DFT results

According to transition-state theory on PBEsol with r2SCAN+rVV10's prefactor, a single V adatom on Ag(111) (remark: the same calculation in r2SCAN+rVV10 missed its lab check on barriers; only a scale, as the barrier is under 3 kT) has a rate per path of hopping in the easiest direction (25 °C) of 4.2e+11 s⁻¹, a rate per path of hopping in the easiest direction (100 °C) of 5.6e+11 s⁻¹, a rate per path of hopping in the easiest direction (250 °C) of 7.7e+11 s⁻¹ and a rate per path of hopping in the easiest direction (400 °C) of 9.2e+11 s⁻¹. According to r2SCAN+rVV10, the band of the Si-O stretch of OH bonded to Hf and Si (one mode per cell) at the reacting site after the step Hf-O-H* + SiCl4 → Hf-O-SiCl3* + HCl (earlier: HfCl4 binds at O-H and loses Cl as HCl, then H2O replaces the grafted group's Cl with OH, releasing HCl (three times)) on Q³ α-cristobalite SiO$_{2}$(101) surface (4.9 SiOH nm⁻²) (slab model with a cell area of 1.6 nm²) (remark: the product may have lower forms) has a mean length of the stretching bonds of 1.672 Å and a Cartesian force constant between the bond's two atoms (along the bond) of 19.5 eV/Å². According to r2SCAN+rVV10, the reaction B-O + H2 → B-H + H-O of one molecule with one B-O bond in borosilicate glass (BSG) with 4 B atoms per 15 Si atoms (Si$_{30}$B$_{8}$O$_{72}$ cell) (bond length 1.37 Å, one bond selected for a low transition-state energy, attacked B (CN: 3 O), leaving O (CN: 1 B, 1 Si) at 125° to the B–O bond, molecule beside the bond, not yet reacted) (remark: the glass is a bond-switching model) has a Bader charge of the attacked B of 2.42 e, a Bader charge of the leaving O of -1.63 e, a Bader charge of the molecule's attacking H of 0.01 e and a Bader charge of the transferred H of 0.00 e. At the r2SCAN level, substitutional Cu on Si sites at the (111) twin boundary of MnP-type NiSi (solute at the most compressed Si site of the GB, 1 atom per 1.14 nm²) (remark: not checked against measurements) shows a segregation energy from a substitutional site in bulk NiSi (negative if bound) of 0.26 eV. According to harmonic transition-state theory on rev-vdW-DF2, F transfer to the surface (WO$_{2}$F$_{2}$* → WO$_{2}$F* + F*) on the Si-terminated (112) slab of tetragonal WSi$_{2}$ with a preadsorbed O layer of 4.8 atoms nm⁻² (periodic surface cell of 1.24 square nanometres) (remark: this method missed its lab check on clean surfaces' barriers; the barrier may be too high, as the path starts above the reactants' lowest state; the saddle has no imaginary mode on a rigid slab; the surface itself rearranges; any barrier to entering the layer is left out) has a log10 of the reaction probability per collision from the gas (300 °C, if the layer doesn't block it) of 0.0. At the DD-PBE0 on HSE06 geometries level, In on Hf's site next to N on O's site in monoclinic HfO2 (space group P21/c) (charge -1, spin 1/2, on the O site with 3 Hf at a mean 2.08 Å, about C1 symmetry, nucleus: N with 2 Hf at 2.10 to 2.16 Å and 1 In at 2.11 Å, part of the defect and with the most spin) (remark: this charge is never the stable one) shows an isotropic ¹⁴N hyperfine coupling a of 19.5 MHz, an axial ¹⁴N hyperfine coupling b (A∥ = a + 2b) of 37.7 MHz, a quadrupole coupling eQVzz/h of ¹⁴N of 6.08 MHz and a net spin on the atom (in its Voronoi cell) of 0.875 electrons. According to transition-state theory on PBEsol with r2SCAN+rVV10's prefactor, a single Co adatom on Cu(111) with In in a quarter of its top layer (remark: not checked against measurements; the added element's arrangement is assumed; the prefactor is assumed, and may be tenfold off) has a rate per path of exchange with a surface atom (25 °C) of 0.0091 s⁻¹, a rate per path of exchange with a surface atom (100 °C) of 7.6 s⁻¹ and a rate per path of exchange with a surface atom (250 °C) of 16000 s⁻¹. According to HSE06 on r2SCAN geometries, an In atom (bonded to 5 O; to 4 O without the defect; 2.76 Å from the defect) at interstitial H (charge -1; as a hydroxyl; nearest metals Zn at 2.3 Å, Zn at 2.5 Å, In at 2.8 Å, Zn at 3.3 Å and In at 3.3 Å) in amorphous oxide of In and Zn in the atomic ratio 1:1 (remark: such values missed their lab check, which had only other elements; a learned potential made the glass; it may ionize in a larger cell; metals trap two of the electrons, and in HSE06 such forms are almost never as stable as charge +1) has a quadrupole coupling C_Q of ¹¹⁵In of 230 MHz. According to RPA@PBEsol//r2SCAN+rVV10, the reaction O(surface) + H2S(g) → S(surface) + H2O(g) on S-substituted bixbyite Y$_{2}$O$_{3}$(111) (4.6 O per nm² replaced by S, starting from the bare surface) (in-plane supercell area: 1.94 nm2) (remark: not checked against measurements; a rebuilt layer, which a real surface needn't reach) has a mean reaction energy (from zero up to this coverage) of 0.10 eV. At the ωB97M-V/SMD//B3LYP-D4 level, aqueous-phase HO$_{2}$⁻ oxidation of the Si-H bond, with SiH$_{2}$(NH$_{2}$)-H as a cluster model of hydrogen-rich nitride or polysilazane (3 more waters included explicitly, 1 mol dm⁻³ etchant, oxidation proceeds stepwise) (remark: this method missed its lab check; probably too high, as this functional overestimates saddles with a long O-O bond) shows an electronic energy of the fourth transition state relative to the separated reactants (H-O forms, Si-H breaks and O-O breaks) of -10.9 kJ/mol. According to r2SCAN ΔSCF on r2SCAN+rVV10 geometries, a surface Mg atom (bonded to 5 O, and to O of the adsorbate; 0.1 Å above the adsorbate-free surface's top heavy atom; one of 4 alike) beside intact adsorbed Si(OEt)4 on bare MgO(100) (coverage 0.71 per nm²) (remark: its lab check passed, but had no case like this) has a core-level Mg 2p3/2 binding-energy shift (relative to the substrate's own line) of 0.61 eV, an initial-state part of the Mg 2p3/2 shift (relative to the substrate's own line) of 0.46 eV and a final-state (screening) part of the Mg 2p3/2 shift (relative to the substrate's own line) of 0.15 eV. According to B2GP-PLYP-D3(BJ)//ωB97X-D3(BJ), gaseous Co(EtCp)(OH) (name: (ethylcyclopentadienyl)(hydroxo)cobalt) (remark: not checked against measurements) has a vertical ionization energy of 8.14 eV, a vertical electron affinity of 1.17 eV, an adiabatic electron affinity of 1.40 eV and an anion vertical detachment energy of 1.46 eV.